Simulation summary

Task: estimate the GGA-PBE result for the (11-20) surface of ilmenite-type LiNbO3 (R-3) (5.2 Å film) (remark: doubtful: it includes the strain energy of another functional's geometry).
Answer: surface energy 0.43 J/m²

Q: What does DFT-LDA give for the (11-20) facet of YCuTe2 (P3m1, No. 156) (4.3 Å thick layer)?
A: The ionization energy is 5.10 eV.

Task: estimate the PBE+D3(BJ) result for a neutral sulfur-on-tin antisite defect in NbSnS2Se2 (P3m1, No. 156) (supercell size: 24 atoms).
Answer: density of states within about 0.4 eV of the Fermi level 0.339 states/eV per atom

Q: What does HSE06@PBE give for the (11-20) surface of wurtzite CdTe (P63mc) (14.0 Å film)?
A: The ionization energy is 5.78 eV.
Experiment gives CdTe (phase not stated) an ionisation energy of 5.78 eV (p-type, quoted as hole affinity).